Calculated properties

Crystal  Space group  Case  Method  Remark  Theoretical band gap [eV]  observed
CFe<sub>2</sub>RuZn  P4/mmm, #123  under uniaxial strain of +3.6% in the [001] direction  DFT-HSE06  doubtful  0.00  -
Ag<sub>2</sub>In<sub>5</sub>  C2/m, #12  lattice fixed to that of Cu<sub>2</sub>In<sub>5</sub>  DFT-HSE06  -  0.00  -
Hf4ZrAg5  P4/mmm  -  DFT-HSE06  -  0.00  -
KSbTe<sub>2</sub>  R3m, #160  lattice fixed to that of RbSbTe<sub>2</sub>  rMGGAC  -  1.26  -
CoMo<sub>4</sub>Nb  F-43m, #216  -  rev-vdW-DF2  not the ground state  0.00  -
Rb2FeF5  P4/mmm  -1.5% uniaxial strain along [001]  DFT-HSE06  doubtful: two programs disagree under PBEsol  4.84  -
Ga<sub>5</sub>In<sub>2</sub>P<sub>6</sub>Sb  R3m, #160  (0001) biaxial strain, ε = +1.5%  DFT (LDA)  -  0.00  -
Cu<sub>2</sub>PbS<sub>4</sub>Zn  I-42m, #121  -  DFT-PBEsol  doubtful: it relaxed to a cell whose proportions differ from the given one's by over 8%  0.00  -
Ru2Co3Pd2  C2/m  on the lattice of Fe2Co3Pd2  HSE12s  -  0.00  -
Al<sub>4</sub>As<sub>3</sub>In<sub>2</sub>P<sub>3</sub>  P3m1, #156  (0001) biaxial strain, ε = -0.75%  DFT-HSE06  -  1.40  -
MgGeP2  Fdd2  -  DFT-HSE06  -  2.13  MgGeP2 (sphalerite, F-43m): band gap 2.0 eV
VRh3  Pm-3m  +1.6% biaxial strain in the (001) plane, other dimensions held  DFT-PBEsol  -  0.00  -